Calculated properties

At the r²SCAN+D3(BJ) level, Ag₂HfCl₆ (silver hafnium chloride) (P3̄1m, no. 162) (remark: doubtful) shows a hole effective mass (harmonic mean over directions) of 1.916 m_e.
According to rev-vdW-DF2, the (10-10) surface of Li4SrBi2 (R-3m) (4.1 Å film) has a computed band gap of 0.0 eV.